| Compound | Symmetry | System | Method | Remark | Result |
|---|---|---|---|---|---|
| dissociation of adsorbed CH3OH into adsorbed CH2OH and H on Ru(0001) with 1.9 preadsorbed Cp ligands per nm² | - | 1.59 nm² surface supercell | rev-vdW-DF2 | this method missed its lab check on clean surfaces' barriers; any barrier to entering the layer is left out | transition-state level on the energy profile, with the gas-phase reactant as zero 0.10 eV |
| Mn replacing Ru at the coincidence interface between RuAl(110) and Ti(0001) | - | one impurity atom per 1.26 nm², near-coincidence match of 10:18 surface cells, in-plane rotation 5.3°, misfit accommodated by straining the titanium -2.2% and -4.2% | PBEsol | not checked against measurements; an idealized interface, with no sites tried inside the Ti | minimum segregation energy over all sites, relative to a substitutional site in bulk RuAl (negative if bound) 0.07 eV |
| rhombohedral LaAlO3 | R-3c | Sb on Al's site, net spin 0 μB at charge +2 and 1 μB at charge +1 | HSE06 | one charge is never the lowest (negative U); from an extrapolated curve; such values missed their lab check | structural relaxation energy of the q = +1 state from the atomic positions of the q = +2 state 1.66 eV; S (q = +1, from the q = +2 geometry) 25 |
| vapor-phase ligand metathesis of IrH3F3 with SiH4 giving IrH4F2 and SiH3F | - | - | ωB97X-D3(BJ) | - | Si–H interatomic distance for the bond undergoing reaction in the second reactant 1.48 angstrom; Mayer bond order (MBO) of the reactive Si–H bond in the second reactant 0.96; charge on the silicon centre in the second reactant by Hirshfeld partitioning 0.29 e |